Formula & Symmetry & System & Method & Remark & Result \\
\hline
low quartz (silicon dioxide) & - & Ir_Si defect, charge 0, spin 3/2, about C1 symmetry, nucleus: O with 1 Si at 1.62 Å and 1 Ir at 1.86 Å, 1.86 Å from the atom with the most spin, mean of 2 alike & r2SCAN on HSE06 geometries & in a test radical the isotropic part was over 25% off the all-electron value & a_iso(¹⁷O) -12.6 MHz; oxygen-17 anisotropic hyperfine constant b, defined by A∥ = a + 2b -7.63 MHz \\
ferroelectric orthorhombic hafnium dioxide & - & C_O defect, charge +1, spin 1/2, on the O site with 4 Hf at a mean 2.18 Å, about C1 symmetry, nucleus: O with 1 C at 1.44 Å and 4 Hf at 2.13 to 2.74 Å, 1.44 Å from the atom with the most spin & HSE06 & the electron may be partly the host's own & a_iso(¹⁷O) -11.9 MHz; oxygen-17 anisotropic hyperfine constant b, defined by A∥ = a + 2b -18.2 MHz; ¹⁷O nuclear quadrupole coupling e²Qq/h -7.97 MHz; quadrupole asymmetry parameter 0.13; Voronoi atomic spin population ρ 0.101 electrons; site-projected net spin of s character (PAW sphere) 0.002 electrons \\
alpha-Al2O3 & R-3c & Fe on Al's site, charge +1, spin 1, about C1 symmetry, nucleus: O with 3 Al at 1.89 to 2.01 Å and 1 Fe at 1.91 Å, 1.91 Å from the atom with the most spin & r2SCAN on HSE06 geometries & in a test radical the isotropic part was over 25% off the all-electron value & a_iso(¹⁷O) -1.08 MHz; oxygen-17 anisotropic hyperfine constant b, defined by A∥ = a + 2b 2.24 MHz \\